Computed values

gaseous SiF4, name: silicon tetrafluoride by G0W0@ωB97X-D3(BJ)//ωB97X-D3(BJ) (remark: not checked against measurements) -> binding energy of occupied level 4 counted down from the HOMO, degenerate levels counted once 21.4 eV, binding energy of occupied level 5 counted down from the HOMO, degenerate levels counted once 38.8 eV, binding energy of occupied level 6 counted down from the HOMO, degenerate levels counted once 39.7 eV